compound & symmetry & system & theory & result \\
\hline
PbZnS2 & I-42d & - & HSE06 hybrid DFT & calculated E_g 1.95 eV \\
Ag2PbSnO4 & P-6m2 & external pressure of 9 GPa & r2SCAN meta-GGA & volumetric change -7.643 % \\
TiMoS2Te2 & P-6m2 & in the unit cell of ZrMoS2Te2 & rev-vdW-DF2 & magnetic moment 0.04 μB/atom \\
Lu4ZrAg5 & P4/mmm & in the unit cell of Sc4ZrAg5 & PET-OMat-S (machine-learned potential) & bulk modulus B_0 113 GPa \\